Calculated properties

MgAl<sub>2</sub>O<sub>4</sub> (110) on LaFeO<sub>3</sub> (100); r²SCAN+rVV10 with HSE06 band edges; ΔE<sub>v</sub> (MgAl<sub>2</sub>O<sub>4</sub> relative to LaFeO<sub>3</sub>) -0.838 eV; ΔE<sub>c</sub> (MgAl<sub>2</sub>O<sub>4</sub> relative to LaFeO<sub>3</sub>) 2.77 eV